First-principles data

| Compound | Space group | System | Method | Remark | Result |
|---|---|---|---|---|---|
| Ti5RhCo4 | P4/mmm | - | SevenNet-l3i5 (machine-learned potential) | without LO-TO splitting | highest zone-center phonon frequency 260 cm-1 |
| RbSnSe2S | P-1 | P atom occupying a Se lattice site (5-fold site), on 1 of 12 sublattice sites | MS1 | doubtful: it includes the strain energy of another functional's geometry | substitution energy 1.22 eV |
| LiScTi2O6 | Pmc2_1 | - | r²SCAN | - | volume 10.2 Å³/atom |
| FeAl2B2 | P4/mbm | Ge atom occupying an Al lattice site, on 1 of 16 sublattice sites | GGA-PBEsol | - | density of states within about 0.4 eV of the Fermi level 0.375 states/eV per atom; spin polarisation near the Fermi level 0.12 %; largest spin moment on one atom 0.287 μB |